Computed values

r2SCAN+rVV10 run on Li2 O9 Si4 (space group P2) finished: total magnetic moment per atom = 0.00 μB per atom
r²SCAN run on Al2 C3 Th2 (space group Pnnm) finished: total magnetic moment per atom = 0.00 μB per atom
r²SCAN run on Au2SO4 (space group C222) finished: total magnetic moment per atom = 0.00 μB per atom
r²SCAN run on H4 La1 Ni5 (space group P3m1) finished: total magnetic moment per atom = 0.00 μB per atom
LAK run on Ca1 Mg2 N1 Sb1 (space group P4/mmm) finished: total magnetic moment per atom = 0.00 μB per atom
r²SCAN run on O2 Pd1 Ra1 (space group Cmcm) finished: total magnetic moment per atom = 0.00 μB per atom
r²SCAN run on Li1 N1 Sn1 (space group R-3m) finished: total magnetic moment per atom = 0.00 μB per atom
r²SCAN run on rosiaite-type SrSb2O6 finished: total magnetic moment per atom = 0.00 μB per atom